Computed values

## amorphous InGaZnO4 of low density (5.53 g/cm³), O atom (bonded to 1 In, 2 Ga and 1 Zn; to 1 In and 2 Ga without the defect; 3.40 Å from the defect) at an O vacancy holding one H (charge +1; as H on metal; the missing O was bonded to 1 Ga and 2 Zn; nearest metals Zn at 2.1 Å, Ga at 2.2 Å, Zn at 2.5 Å, Zn at 3.3 Å and Ga at 3.8 Å)
LAK on r2SCAN geometries results
remark: such values missed their lab check; a learned potential made the glass; includes a lasting rearrangement of the glass
¹⁷O NMR quadrupolar coupling parameter C_Q: -2.37 MHz